Computed values

According to r2SCAN+rVV10, the band of the C-C stretch of CH3 bonded to C (mixed with the rock of CH3 bonded to C; one mode per cell) at the reacting site before the step O-Ru(EtCp)* + N2H4 → O-Ru(NHNH2)* + EtCpH (earlier: Ru(EtCp)(dmpd) binds at O-H and loses dmpd as Hdmpd; dmpd = 2,4-dimethylpentadienyl) on alpha-cristobalite SiO2 (101) surface carrying 4.9 × 10¹⁴ single silanols/cm² (1.6 nm² cell) (remark: such values missed their lab check in r2SCAN+rVV10) has a harmonic wavenumber of 989 cm-1 and a harmonic wavenumber ν̃ of the deuterated analogue (D instead of H) of 767 cm-1.